{"formula": "a free-standing (100) film of 6 cation layers cut from polar orthorhombic (Pca21) HfO2", "case": "polar axis c, with 3 H2O taken up on each face per 25 Å² cell", "xc": "PBEsol on r2SCAN+rVV10 geometries", "remark": "the same calculation in r2SCAN+rVV10 missed its lab check", "γ_surf (mean of both faces, relative to the crystal and free H2O at 0 K) [J m⁻²]": -0.59, "total-energy change on adsorption per H2O added to the pristine slab (negative if stabilizing) [eV]": -1.168}
{"formula": "slab model of the orthorhombic Pbcn Hf0.5Zr0.5O2 (001) surface (free-standing, 8 cation layers)", "case": "hkl relative to a 5.0 Å × 5.7 Å × 5.2 Å cell, alternating Hf and Zr cation planes, unpassivated", "xc": "LDA on r2SCAN+rVV10 geometries", "remark": "not checked against measurements", "γ_surf (mean of both faces) [J m⁻²]": 1.80, "energy measured from that of the bulk P21/c monoclinic structure [meV per cation]": 591.2, "energy of the parent bulk crystal relative to the bulk monoclinic (P21/c) phase [meV per cation]": 194.3, "magnitude of the vacuum-level offset between the two faces [eV]": 0.00}
{"formula": "β-Ga2O3(001) slab in vacuum (6 cation layers, bulk space group C2/m)", "case": "indices based on a 12.2 × 3.0 × 5.8 Å unit cell, 2×1 supercell, coverage of 4 H2O per 37 Å² on each side", "xc": "PBEsol on r2SCAN+rVV10 geometries", "remark": "the same calculation in r2SCAN+rVV10 missed its lab check", "γ_surf (mean of both faces, relative to the crystal and free H2O at 0 K) [J m⁻²]": -0.92, "total-energy change on adsorption per H2O added to the pristine slab (negative if stabilizing) [eV]": -1.358}
{"formula": "polar o-phase (Pca21) ZrO2 (101) film with 8 layers of metal ions and vacuum on both sides", "case": "polar axis: c, cell area: 37 Å², positive face: N replaces O, negative face: H⁺ added, 1 of each per cell", "xc": "one-shot HSE06 on r2SCAN+rVV10 orbitals and geometries", "remark": "not checked against measurements", "γ_surf (mean of both faces, relative to the crystal and free NH3 and H2O at 0 K) [J m⁻²]": 1.78, "energy above the monoclinic bulk (space group P21/c), with NH3 and H2O referenced to the free molecules at 0 K [meV per cation]": 576.5, "energy of the parent bulk crystal relative to the bulk monoclinic (P21/c) phase [meV per cation]": 62.4, "ΔE per added surface charge pair vs. the bare slab (NH3 consumed, H2O released, ΔE < 0 is favorable) [eV]": -0.015}
{"formula": "unsupported (101) slab of rutile GeO2 (space group P42/mnm) containing 7 cation layers", "case": "clean surface", "xc": "one-shot HSE06 on r2SCAN+rVV10 orbitals and geometries", "remark": "not checked against measurements", "γ_surf (mean of both faces) [J m⁻²]": 1.60, "total energy minus that of the bulk rutile (P42/mnm) phase [meV per cation]": 330.7}
{"formula": "cubic GaN (110) slab model (rock salt, Fm-3m, 3 cation layers, no substrate)", "case": "clean surface", "xc": "r2SCAN+rVV10", "remark": "not checked against measurements; unsure, as the film's gap is nearly or fully closed in r2SCAN+rVV10", "γ_surf (mean of both faces) [J m⁻²]": 2.65, "energy relative to bulk wurtzite (P63mc) [meV per cation]": 2253.0, "magnitude of the vacuum-level offset between the two faces [eV]": 0.00}
{"formula": "a free-standing (001) film of 6 cation layers cut from brookite (Pbca) TiO2", "case": "indexed on a 9.2 × 5.4 × 5.1 Å cell, at +2% biaxial strain, bare", "xc": "r2SCAN on r2SCAN+rVV10 geometries", "remark": "not checked against measurements", "γ_surf (mean of both faces, relative to the equally strained crystal) [J m⁻²]": 1.04, "magnitude of the vacuum-level offset between the two faces [eV]": 0.00}
{"formula": "niobium disilicide(10-12)", "sg": "P6422", "case": "outer planes as cut: Si2/Si/NbSi/Nb at depths of 0.0/0.5/0.9/1.3 Å", "xc": "optB88-vdW//rev-vdW-DF2", "remark": "not checked against measurements", "γ_surf (at mid-range chemical potentials) [J m⁻²]": 1.94}
{"formula": "a free-standing (101) film of 6 cation layers cut from rutile (P42/mnm) SnO2", "case": "at -2% biaxial strain, bare", "xc": "LDA on r2SCAN+rVV10 geometries", "remark": "not checked against measurements", "γ_surf (mean of both faces, relative to the equally strained crystal) [J m⁻²]": 1.75, "energy relative to the bulk rutile (P42/mnm) phase without strain [meV per cation]": 490.4, "energy of the equally strained crystal that it was cut from relative to the bulk rutile (P42/mnm) phase without strain [meV per cation]": 16.0, "magnitude of the vacuum-level offset between the two faces [eV]": 0.00}
{"formula": "freestanding (11-20)-oriented film of wurtzite ZnO (P63mc, 10 cation layers thick)", "case": "+2% in-plane biaxial strain, unpassivated", "xc": "r2SCAN+rVV10", "remark": "not checked against measurements", "γ_surf (mean of both faces, relative to the equally strained crystal) [J m⁻²]": 1.27, "energy relative to the bulk wurtzite (P63mc) phase without strain [meV per cation]": 251.5, "energy of the equally strained crystal that it was cut from relative to the bulk wurtzite (P63mc) phase without strain [meV per cation]": 11.5, "magnitude of the vacuum-level offset between the two faces [eV]": 0.01}
{"formula": "ruthenium(20-21)", "sg": "P63/mmc", "case": "miscut from (10-10), no reconstruction, short first interlayer spacing on the terrace, second-lowest-energy step-edge termination (PBEsol), minimum coordination number 6 at Ru", "xc": "r2SCAN+rVV10 on rescaled PBEsol geometries", "remark": "not checked against measurements", "γ_surf [J m⁻²]": 3.93}
{"formula": "Rh2Si(111)", "sg": "Pnma", "case": "outer planes as cut: Rh/Rh/Rh/Rh at depths of 0.0/0.2/0.4/0.5 Å, axes: 5.5 × 3.9 × 7.4 Å", "xc": "optB88-vdW//rev-vdW-DF2", "remark": "not checked against measurements", "γ_surf (at mid-range chemical potentials) [J m⁻²]": 2.67}
{"formula": "unsupported monoclinic θ-Al2O3(100) film (C2/m, 4 cation layers)", "case": "orientation given in the axes of a 11.8 × 2.9 × 5.6 Å cell, both faces clean", "xc": "r2SCAN+rVV10", "remark": "not checked against measurements", "γ_surf (mean of both faces) [J m⁻²]": 0.99, "energy relative to the bulk α (corundum, R-3c) phase [meV per cation]": 329.4, "energy of the crystal that it was cut from relative to the bulk α (corundum, R-3c) phase [meV per cation]": 76.9, "magnitude of the vacuum-level offset between the two faces [eV]": 0.00}
{"formula": "freestanding (11-20)-oriented film of wurtzite AlN (P63mc, 10 cation layers thick)", "case": "after adsorption of 3 H2O per 27 Å² on each of the two surfaces", "xc": "r2SCAN+rVV10", "remark": "this method missed its lab check", "γ_surf (mean of both faces, relative to the crystal and free H2O at 0 K) [J m⁻²]": -2.42, "total-energy change on adsorption per H2O added to the pristine slab (negative if stabilizing) [eV]": -2.870}
{"formula": "tungsten disilicide", "case": "crystal surface cut parallel to the (3 2 -1) plane, C11b structure, unreconstructed, vicinal to (110), lowest-energy edge termination in PBEsol at midway chemical potentials, whose least coordinated atom is Si with 5 neighbours, stoichiometric", "xc": "PBEsol", "remark": "not checked against measurements", "γ_surf [J m⁻²]": 2.65}
{"formula": "titanium trialuminide(211)", "sg": "I4/mmm", "case": "outer planes as cut: Ti/Al/Al/Al at depths of 0.0/0.4/0.8/1.3 Å, axes: 3.8 × 3.8 × 8.6 Å", "xc": "r2SCAN+rVV10//rev-vdW-DF2", "remark": "not checked against measurements", "γ_surf (at mid-range chemical potentials) [J m⁻²]": 2.47}
{"formula": "c-CeO2(100) (fluorite, Fm-3m, free-standing slab, 6 cation layers)", "case": "after adsorption of 3 H2O per 29 Å² on each of the two surfaces", "xc": "r2SCAN+rVV10", "remark": "this method missed its lab check", "γ_surf (mean of both faces, relative to the crystal and free H2O at 0 K) [J m⁻²]": -0.33, "total-energy change on adsorption per H2O added to the pristine slab (negative if stabilizing) [eV]": -1.379}
{"formula": "platinum(775)", "sg": "Fm-3m", "case": "vicinal to (111), no surface reconstruction", "xc": "RPBE on rescaled PBEsol geometries", "remark": "not checked against measurements", "γ_surf [J m⁻²]": 1.32, "measured": "Pt (Fm-3m): mean surface energy = 2.28 J/m² (at the melting point)"}
{"formula": "CuAl(310)", "sg": "C2/m", "case": "outer planes as cut: Cu/Cu/Al/Cu at depths of 0.0/0.3/0.5/0.8 Å, axes: 12.1 × 4.1 × 6.9 Å", "xc": "rev-vdW-DF2", "remark": "not checked against measurements", "γ_surf (at mid-range chemical potentials) [J m⁻²]": 1.79, "γ_surf (Al-poor limit) [J m⁻²]": 1.75, "γ_surf (Al-rich limit) [J m⁻²]": 1.83}
{"formula": "pentatitanium trisilicide(10-11)", "sg": "P63/mcm", "case": "outer planes as cut: Ti/Si/Ti2/Si at depths of 0.0/0.1/0.7/1.2 Å", "xc": "RPBE//rev-vdW-DF2", "remark": "not checked against measurements", "γ_surf (at mid-range chemical potentials) [J m⁻²]": 2.07}
{"formula": "NiAl", "sg": "Pm-3m", "case": "(4 3 -1) surface, unreconstructed, vicinal to (110)", "xc": "r2SCAN+rVV10 on rescaled PBEsol geometries", "remark": "not checked against measurements", "γ_surf [J m⁻²]": 2.24}